Computed values

Nb on Hf's site next to interstitial O in monoclinic HfO2 (P21/c) (charge -2, spin 1/2, about C1 symmetry, nucleus: Nb with 8 O at 2.03 to 2.37 Å, part of the defect and with the most spin) was studied in HSE06 (remark: not checked against measurements), where its eQV_zz/h of the ⁹³Nb nucleus equals 79.7 MHz and its EFG asymmetry parameter η equals 0.64. Within r2SCAN on HSE06 geometries, a Ga–Nb defect pair (Ga_Sn–Nb_Sn) in tetragonal rutile tin dioxide (charge +1, spin 1/2, about Cs symmetry, nucleus: Nb with 6 O at 1.86 to 2.09 Å, part of the defect, 4.81 Å from the atom with the most spin) (remark: not checked against measurements) is found to have an eQV_zz/h of the ⁹³Nb nucleus of 48.8 MHz.